Simulation summary

| crystal | space group | system | method | density of states N(E) averaged over approximately E$_F$ ± 0.4 eV [states/eV per atom] |
|---|---|---|---|---|
| tetragonal PtPd$_2$Cu$_9$ | P4/mmm | neutral $\mathrm{Va_{Pd}}$ defect, 48-atom cell | HSE12 | 0.221 |